With HSE06 on r²SCAN geometries, we obtain for an O atom (of a hydroxyl; neighbours Zn at 2.02 Å (which has 5 O), Zn at 2.08 Å (4 O), In at 2.39 Å (6 O); H at 0.979 Å; 0.98 Å from the defect) at interstitial H (charge +1; as a hydroxyl; nearest metals Zn at 2.4 Å, Zn at 2.5 Å, Zn at 2.5 Å, In at 2.7 Å and Ga at 2.9 Å) in InGaZnO4 (amorphous) (remark: such values missed their lab check; a learned potential made the glass) a ¹⁷O quadrupolar coupling constant C_Q of -5.21 MHz and an EFG asymmetry parameter η of 0.19.